First-principles data

| crystal | method | remark | forward activation barrier from the adsorbed reactant [eV] |
|---|---|---|---|
| decomposition of adsorbed cyclo[CH2CH2CHCHCH] to adsorbed cyclopentadiene and an adsorbed hydrogen atom on the Co/Si-terminated (100) face of CoSi | rev-vdW-DF2 | this method missed its lab check | 0.93 |